Simulation summary

crystal, symmetry, system, theory, remark, result
GaAl₆P₄As₃, "Imm2, no. 44", "neutral arsenic-on-aluminum antisite defect (AsAl) (next to 1 As and 3 P), 28-atom cell, μi = μi(pure element)", r2SCAN, -, ΔEf 2.97 eV
VMo4GeSi2, I4/mcm, "(101) surface, 6.5 Å film", HSE06, -, E_vac − EF 4.29 eV
TaNb₂VS₁₀, "Pm, no. 6", -, PET-MAD-S 1.6+D3(BJ) (machine-learned potential), -, atomic volume 26.8 A^3/atom
NbPd₂, "Immm, no. 71", "(010) facet, slab thickness = 11.7 Å", LDA, -, density of states within about 0.2 eV of the Fermi energy 0.901 states/eV per atom
CoNi₃, "P6̄m2, no. 187", "(112̄0) facet, slab thickness = 3.7 Å", r2SCAN, -, total magnetic moment per atom 1.11 μ_B/atom
V3Cr2Al2, R-3m, -, r2SCAN, doubtful, total magnetic moment per atom 0.18 μ_B/atom
ZnNi₂Se₄, "I4₁/amd, no. 141", "aluminum incorporated on the zinc sublattice (AlZn), 1-in-4 replacement", r2SCAN+SOC, doubtful: it includes the strain energy of another functional's geometry, substitution energy -0.46 eV
Sn3S4Se2, -, "neutral Se vacancy in a sheet, 27-atom cell, from the pure elements", PBEsol+D3(BJ), doubtful: it includes the strain energy of another functional's geometry, ΔEf 1.53 eV